DFT results

According to GGA-PBEsol, perovskite CaTiO3 with 1 substitutional Ca_Ti and 1 V_O in 8 formula units (lowest-energy configuration found, zero stress, space group P1, pseudocubic axes with a ≤ b ≤ c) (remark: the same calculation in PBEsol on the r2SCAN+rVV10 structure missed its lab check) has an electronic dielectric constant along a of 5.48, an ε^∞_bb of 5.30 and a cc component of the high-frequency dielectric tensor ε∞ of 5.40.
At the DFT-LDA level, perovskite SrTiO3 with 3 Sr replaced by Ba in a supercell of 4 formula units (lowest arrangement found, (001) film clamped to the lattice of SrMoO3, space group Pm, pseudocubic axes a ≤ b) (remark: not checked against measurements; for one orientation of the dopants; the cell is polar, so this may be a frozen ferroelectric's response; omits the quantum motion that keeps real SrTiO3 non-polar; includes local shifts around the defects) shows an ionic polarization P_ion (nominal charges) of 15.0 μC/cm².
At the r²SCAN ΔSCF level, a complex of H at an interstitial site and H at an interstitial site (H_{i}–H_{i}) in ordered Hf0.5Zr0.5O2 in Pc, monoclinic (polar orthorhombic phase, Hf and Zr in alternate (001) planes, charge -2, atom: Zr with 2 H at 1.91 to 1.96 Å and 7 O at 2.09 to 2.75 Å, 1.9 Å from the defect) (remark: such values missed their lab check, which had only other elements) shows a Zr 3d core-level binding energy shift from the defect-free crystal of -0.73 eV, an initial-state contribution to the Zr 3d core-level shift relative to the perfect crystal of -0.38 eV and a ΔEB(Zr 3d) due to final-state effects (vs. the pristine host) of -0.35 eV.
At the DD-r²SCAN level, Re on Si's site in diamond cubic Si in Fd-3m (in its lowest form at each charge) shows a transition level ε(0/+) measured from the VBM of 0.03 eV, a pressure coefficient of the (+1/0) charge transition level with respect to the valence band edge of -9 meV/GPa and a rate of change with pressure of EC − ET for the (+1/0) level of -8 meV/GPa. Measurements on Si (Fd-3m) find a defect level below the conduction band of 0.35 eV (single crystal, for Re, donor, DLTS).
According to r²SCAN, amorphous La2Si2O7 with one added Al atom (total charge +3, sample mean over the set of cells) (remark: a learned potential made the glass) has an Al Bader charge, transition-state configuration of migration of 2.56 e, a net spin moment at the migration saddle point of 0 Bohr magnetons, a NN distance of Al (migration transition state, TS) of 1.70 Å and a strain energy of the glass at the transition state of migration of 9.19 eV.
At the r²SCAN+rVV10 level, zinc blende Al0.67Sc0.33N with B on 12.5% of the cation sites (stress-free, one quasi-random Al26Sc16B6N48 cell) shows an average QTAIM atomic charge of Al of 2.48 e, an average QTAIM atomic charge of Sc of 1.86 e, an average QTAIM atomic charge of B of 2.20 e and an average QTAIM atomic charge of N of -2.24 e.
At the harmonic transition-state theory on RPBE//rev-vdW-DF2 level, the reaction BH2Cl* → BH2* + Cl* on Mo(111) shows a log10 k_fwd (s⁻¹) at 200 °C of 12.4, a log10 k_fwd (s⁻¹) at 300 °C of 12.5, a log10 k_fwd (s⁻¹) at 400 °C of 12.5, a log10 of the site-normalized backward rate constant in s⁻¹ at unit coverages, 300 °C of 2.6 and a log10 of the reactive sticking coefficient at 300 °C of 0.0.
According to CCSD(T)//ωB97X-D3(BJ), the VO2⁺ + F + 2e⁻ channel in electron ionization of gaseous VO2F (remark: not checked against measurements; some of this molecule's thresholds have a large triples correction) has a thermochemical threshold at 0 K of 14.22 eV.
According to harmonic transition-state theory on rev-vdW-DF2, the reaction CoCp(CO)* → Co(CO)* + (Cp)* on Al/Co-terminated CoAl(110) (remark: this method missed its lab check on barriers; DFT didn't follow the whole path) has a log10 k_fwd (s⁻¹) at 200 °C of 0.5, a log10 k_fwd (s⁻¹) at 300 °C of 2.8, a log10 k_fwd (s⁻¹) at 400 °C of 4.3 and a log10 of the site-normalized backward rate constant in s⁻¹ at unit coverages, 300 °C of 9.7.
At the r²SCAN+rVV10//rev-vdW-DF2 level, the surface step CH3C(O)C(CH)CH2* + O* → CH2C(CH)C(CH2)O* + OH* on the (10-11) face of ruthenium (remark: the same calculation in rev-vdW-DF2 missed its lab check; the barrier may be too low, as DFT didn't follow the whole path) shows an ETS − EIS, with the reactants adsorbed separately as the initial state of 1.38 eV.
At the r²SCAN on HSE06 geometries level, a nitrogen–silicon divacancy (VN–VSi) in Si2N2O (disilicon dinitride oxide) in Cmc21, orthorhombic (charge 0, spin 1/2, about C1 symmetry, nucleus: Si with 1 O at 1.62 Å and 3 N at 1.72 to 1.74 Å, 4.26 Å from the atom with the most spin) (remark: the isotropic part lacks core polarization) shows a ²⁹Si Fermi contact term of 2.26 MHz and an anisotropic HF interaction constant b for ²⁹Si (defined by A∥ = a + 2b) of -0.16 MHz.
According to optB88-vdW//rev-vdW-DF2, CH3CCHCCH2* dissociation to CH3CCHCCH* + H* on the CoSi(100) surface exposing both Co and Si (remark: not checked against measurements) has a ΔE_rxn (species adsorbed separately) of -0.06 eV.